InGaZnO4 quenched into the amorphous state at 3 K ps⁻¹, O atom (bonded to 1 In and 3 Zn at 1.92 to 2.12 Å), non-defective cell, melt-quench realization 4
functional: r2SCAN
remark: such values missed their lab check; a learned potential made the glass
¹⁷O QCC (C_Q): 3.22 MHz
quadrupole asymmetry parameter η: 0.32